{"formula": "a-InGaZnO4 obtained at a quenching rate of 3 K ps⁻¹", "case": "O atom (neighbours In at 2.08 Å (which has 5 O), In at 2.12 Å (5 O), In at 2.17 Å (6 O); 2.54 Å from the defect) at an O vacancy holding two H (charge 0; as two H on metals; the missing O was bonded to 1 In, 1 Ga and 2 Zn; nearest metals Ga at 1.9 Å, Zn at 2.2 Å, In at 2.4 Å, Zn at 2.5 Å and Ga at 3.5 Å)", "xc": "LAK on r2SCAN geometries", "remark": "such values missed their lab check; a learned potential made the glass", "C_Q(¹⁷O) [MHz]": 5.20, "quadrupolar asymmetry parameter ηQ": 0.17}